{"formula": "amorphous B0.5Ga0.5O0.91N0.39 on Ge", "xc": "r²SCAN", "remark": "a learned potential made the glass; this method failed its lab check", "mass density of the insulator [g/cm³]": 3.314, "electronic dielectric constant of the gate insulator": 2.930}
{"formula": "crystalline W3VN4/amorphous HfO2 gate stack, with 4.5 interfacial O atoms per nm²", "xc": "r2SCAN with HSE06 band edges", "remark": "a learned potential made the glass; doubtful", "φBp [eV]": 3.108}
{"formula": "Fm-3m LaSe(100)/Pm-3m Ca3PN(100)", "xc": "r2SCAN+rVV10", "remark": "this method failed a lab check: work of separation", "W_sep [J m⁻²]": 1.04}
{"formula": "I4/mmm Ba2PbO4(110)/I4_1/amd YPO4(100) heterojunction", "xc": "r2SCAN+rVV10 with HSE06 band edges", "ΔEv (Ba2PbO4 relative to YPO4) [eV]": 1.91, "ΔEc (Ba2PbO4 relative to YPO4) [eV]": -3.55}
{"formula": "amorphous Hf1O1.22N0.52 on Si3Ge", "xc": "r²SCAN", "remark": "a learned potential made the glass; this method failed its lab check", "mass density of the insulator [g/cm³]": 9.632, "electronic dielectric constant of the gate insulator": 5.165}
{"formula": "Sn3Al on amorphous ZrO2", "xc": "r²SCAN", "remark": "a learned potential made the glass; this method failed a lab check: effective work function on HfO₂", "effective metal work function [eV]": 3.777}
{"formula": "Fm-3m Xe(110)/Pn-3m Cu2O(110) heterojunction", "xc": "r2SCAN+rVV10 with HSE06 band edges", "ΔEv (Xe relative to Cu2O) [eV]": -4.28, "ΔEc (Xe relative to Cu2O) [eV]": 0.74}
{"formula": "Re3Pd/amorphous Al2O3 gate stack", "xc": "r2SCAN with HSE06 band edges", "remark": "a learned potential made the glass; doubtful", "φBp [eV]": 4.072}
{"formula": "P-4m2 Ga2AsP(100) [zincblende (110)] on Pnma YCrO3(001)", "xc": "r2SCAN+rVV10", "W_sep [J m⁻²]": 1.55, "shortest interatomic distance across the interface [Å]": 1.98, "dipole-induced potential shift at the interface [eV]": 1.04}
{"formula": "P63/mmc Ti3Al(0001) on P63/mmc TaS2(0001)", "xc": "r2SCAN+rVV10", "W_sep [J m⁻²]": 3.02, "shortest interatomic distance across the interface [Å]": 2.31, "contact potential [eV]": -1.77}
{"formula": "Cu3Se2 on diamond(111)", "xc": "r2SCAN with HSE06 band edges", "remark": "this method failed its lab check", "φBn [eV]": 3.92, "φBp [eV]": 1.37}
{"formula": "amorphous Si0.9Sc0.1O1.95/GaN insulator-semiconductor interface", "xc": "r²SCAN", "remark": "a learned potential made the glass", "mass density of the insulator [g/cm³]": 2.341, "electronic dielectric constant of the gate insulator": 2.259}
{"formula": "a-SiO2/largely crystalline HfO2 with a dipole layer of mixed oxide, 50% Al plus 50% B", "xc": "r2SCAN with HSE06's opening", "remark": "a learned potential made the glass", "computed slab band gap [eV]": 4.957}
{"formula": "F-43m ZnSe(110)/P-4m2 AlGaAs2(100) [zincblende (110)], coincidence cell 3", "xc": "r2SCAN+rVV10", "W_sep [J m⁻²]": 0.58, "shortest interatomic distance across the interface [Å]": 2.38, "dipole-induced energy shift at the interface [eV]": -0.03}
{"formula": "BaPt/amorphous ZrO2 gate stack", "xc": "r²SCAN", "remark": "a learned potential made the glass", "workfunction of the detached gate metal [eV]": 2.294, "rigid work of separation [J m⁻²]": 1.873}
{"formula": "amorphous SiO2/predominantly crystalline HfO2 with an oxide layer of samarium at 10.9×10¹⁴ cations/cm²", "xc": "r2SCAN with HSE06's opening", "remark": "a learned potential made the glass; this method failed its lab check; 4f levels left out", "computed slab band gap [eV]": 4.861}